Calculated properties

monolayer ZrSSe on monolayer ZrS2, S-Zr-Se from the bottom, in AbC BcA stacking, site letters run upward, cations lowercase and anions uppercase, layers constrained to equal in-plane lattice constants / rev-vdW-DF2 (remark: not checked against measurements) / dipole potential step (upper vacuum relative to lower vacuum): -22.3 mV / interlayer shear mode of rigid layers: 11.0 cm^-1 / rigid-layer breathing mode frequency: 36.1 cm^-1
bilayer of SnSSe (S-Sn-Se from the bottom) in AbC BaC stacking, registry given bottom first, anions in caps / optB86b-vdW (remark: not checked against measurements) / dipole potential step (upper vacuum relative to lower vacuum): 511.5 mV / interlayer shear mode of rigid layers: 20.4 cm^-1 / rigid-layer breathing mode frequency: 29.1 cm^-1
bilayer of GaSe-type Ga2SeTe (Te-Ga-Ga-Se from the bottom) on SnSe2 midway between AbC AccA and AbC BaaB stacking, site letters run upward, cations lowercase and anions uppercase, layers constrained to equal in-plane lattice constants / rev-vdW-DF2 (remark: not checked against measurements; rough, as the gap is nearly or fully closed) / dipole potential step (upper vacuum relative to lower vacuum): 107.5 mV
4L GaS (stacking sequence AbbA CaaC BccB CbbC, from the bottom), registry given bottom first, anions in caps / HSE06-D3(BJ) on r²SCAN+rVV10 geometries (remark: not checked against measurements) / dipole potential step (upper vacuum relative to lower vacuum): 14.2 mV / vertical 2D polarization (up is positive): 0.126 pC/m